crystal  symmetry  system  functional  remark  result  experimental value
orthorhombic CaZrO3  Pnma  (001) surface, 8.3 Å film  HSE  -  surface energy 1.25 J/m2  -
Ti5IrGa2  I4/mmm  (100) surface, 6.8 Å film  GGA-PBEsol  -  work function 4.57 eV  -
RuFeAl₂  Fm3̄m  (1 1 0) facet, t_film = 4.1 Å  r²SCAN  doubtful  work function 4.58 eV  -
V3GaO8  P1  -  r²SCAN  -  lattice constant a 3.672 Å; lattice constant b 6.240 Å; lattice constant c 6.421 Å  -
magnesium orthovanadate  Cmce  O-site H (site 1 of 3), on 1 of 16 sublattice sites  r²SCAN  -  computed widest gap near the Fermi level 2.760 eV; computed gap between filled and empty levels 0.618 eV  undoped Mg3V2O8 (Cmce): optical gap 3.85 eV (fundamental absorption boundary, optical absorption)
FrCdCl3  Pm-3m  Li substituting for Cd, 1 in 8  GGA-PBEsol  -  largest spin moment on one atom 0.043 μB  -
HfAgGe₂  P4/nmm  Ge-site Sn (next to 4 Ge and 4 Hf), on 1 of 16 sublattice sites  r2SCAN+SOC  -  density of states within about 0.4 eV of the Fermi level 0.373 states/eV per atom  -
ScFeGe  I4/mmm  -  r²SCAN  -  net moment 0.17 μB/atom  -
Hf₄Se  I4̄2d  (1 0 0) facet, t_film = 8.2 Å  HSE  doubtful: it includes the strain energy of another functional's geometry  surface energy 1.76 J/m2  -
Hg₅Zn₂Se₇  P1  Se-site As (site 2 of 4), on 1 of 14 sublattice sites  HSE  -  substitution energy 1.72 eV  -
Ti6Bi2P  P-62m  (10-10) surface, 12.5 Å film  HSE  -  work function 3.97 eV  -
Zr₃MoC₂N₂  Cm  (0 1 0) facet, t_film = 4.8 Å  GGA-PBEsol  -  work function 3.36 eV  -
Heusler ScCu₂Ga  Fm3̄m  (1 1 0) facet, t_film = 10.8 Å  r2SCAN+SOC  -  density of states within about 0.2 eV of the Fermi level 0.467 states/eV per atom  -
RuCoCu₂Al₆  P3m1  (112̄0) facet, t_film = 4.1 Å  WC  -  density of states within about 0.2 eV of the Fermi level 0.685 states/eV per atom  -
aluminum selenide  P3m1  isolated sheet, 1-layer slab  r2SCAN+rVV10  doubtful  electron affinity 5.07 eV  -
potassium manganese fluoride  Pnma  Mn-site Ni, on 1 of 8 sublattice sites  HSE  not the ground state  computed widest gap near the Fermi level 3.895 eV; computed gap between filled and empty levels 3.895 eV; net spin moment of the cell 37 μB; largest spin moment on one atom 4.466 μB  -
Ti₃TaGa₂N₂  P3m1  Ti-site Mn (site 2 of 3), on 1 of 12 sublattice sites  r2SCAN+rVV10  -  substitution energy 1.88 eV  -
Y2Pt3CuGe4  P-4m2  neutral Y vacancy, 30-atom cell, from the pure elements  MACE-MPA-0 (machine-learned potential)  -  defect formation energy 3.81 eV  -
Cs₂MgSnTe₄  I4̄2m  (1 0 0) facet, t_film = 9.0 Å  PBEsol+D3(BJ)  doubtful: it includes the strain energy of another functional's geometry  surface energy 0.39 J/m2  -
chalcopyrite cadmium silicon arsenide  -  Cd-site Sr, on 1 of 8 sublattice sites  r²SCAN  -  substitution energy -0.69 eV  -
Ta₁₇NiB₁₂  Amm2  -  HSE  -  density of states within about 0.4 eV of the Fermi level 0.270 states/eV per atom  -
Pd8CdGa3  P1  -  HSE  -  computed band gap 0.00 eV  -
YInAl₂N₄  I4̄  neutral Al vacancy (site 1 of 2), periodic cell with 40 atoms  mBEEF  -  net spin moment of the cell 3 μB; largest spin moment on one atom 0.468 μB  -
Au₅Ag₆Ga  C2/m  neutral Au vacancy (next to 6 Ag and 6 Au), 36-atom supercell, referenced to the pure elements  HSE  doubtful: it includes the strain energy of another functional's geometry  defect formation energy 0.86 eV  -
TlNbOBr₄  C2  isolated sheet, 1-layer slab  HSEsol  -  computed band gap 1.92 eV  -
In2S3  R-3c  Bi substituting for S, 1 in 18  HSEsol  -  computed gap between filled and empty levels 0.000 eV; net spin moment of the cell 1 μB; largest spin moment on one atom 0.283 μB  -
CrSnO₂  P6₃/mmc  Sn-site Pb, on 1 of 8 sublattice sites  HSE12s  -  net spin moment of the cell 23.61 μB; largest spin moment on one atom 2.693 μB  -
VZn₇  Fm3̄m  neutral Zn vacancy (next to 12 Zn), periodic cell with 32 atoms  r2SCAN+D3(BJ)-ATM  -  density of states within about 0.4 eV of the Fermi level 0.387 states/eV per atom; spin polarisation near the Fermi level -13.38 %; net spin moment of the cell 2.291 μB; largest spin moment on one atom 1.387 μB  -
half-Heusler TmPtSb  -  Tm-site Zr, on 1 of 8 sublattice sites  HSE  doubtful: the cells may be in different spin or electronic states, so their differences needn't come from the stated change  density of states within about 0.4 eV of the Fermi level 0.283 states/eV per atom; spin polarisation near the Fermi level -87.71 %; net spin moment of the cell 13 μB; largest spin moment on one atom 2.007 μB  -
double perovskite MgLa₂RhO₆  -  -  r²SCAN  -  net moment 0.10 μB/atom  -
AgMnSe₂  R3m  Mn-site Mg, on 1 of 7 sublattice sites  PBEsol+DMFT  not the ground state  largest lasting moment of a d shell in the paramagnet 3.744 μB; largest instantaneous moment of a d shell 3.896 μB  -
MgHgZn4S6  P3m1  neutral Li interstitial, 36-atom cell  HSE  -  computed widest gap near the Fermi level 2.067 eV; computed gap between filled and empty levels 0.000 eV  -